Simulation summary

Q: What does HSE06 give for the Si–La complex ($\mathrm{Si_{Hf}}$–$\mathrm{La_{Hf}}$) in polar orthorhombic hafnium oxide (Pca2$_{1}$, No. 29) (charge 0, spin 1/2, about C1 symmetry, nucleus: O with 1 O at 2.09 Å and 3 Hf at 2.14 to 2.23 Å, with the most spin) (remark: a lower, rearranged state exists; the electron may be partly the host's own)?
A: The integrated p spin density inside the atomic PAW sphere is 0.536 electrons.

Q: What does r2SCAN+rVV10 give for the reaction Si-O + HF → Si-F + H-O of one molecule with one Si-O bond in amorphous-phase La$_{2}$Si$_{2}$O$_{7}$ (attack at Si with 4 O nearest neighbors, breaking a typical 1.6 Å bond to O, which has 1 Si and 2 La neighbors and bond angles of 124° and 134° with that bond) (remark: this method missed its lab check on reaction energies; a learned potential made the glass; other bonds change too; the search is unsure in glasses with a metal; the molecule splits at another bond first)?
A: The reaction energy relative to the gas-phase molecule and the pristine glass (negative = exothermic) is -0.48 eV.